First-principles data

crystal	space group	functional	remark	magnetic moment [μB per atom]
rock salt chromium(III) nitride	Fm-3m	PBE	not the ground state	1.25